Si0.933Tc0.067C in F-43m, chemically disordered alloy; r2SCAN meta-GGA; formation enthalpy -0.18 eV/atom